Simulation summary

compound  space group  functional  remark  calculated Eg [eV]
hexagonal PdSmAs  P63mc  HSE06 hybrid DFT  4f levels left out  0.00
monoclinic MgBaSbF7  P21/c  HSE06 hybrid DFT  -  6.18
rhombohedral TiMgN2  R-3m  HSE06 hybrid DFT  -  1.29
Ag2MgSnS4  P-42m  HSE06 hybrid DFT  -  1.59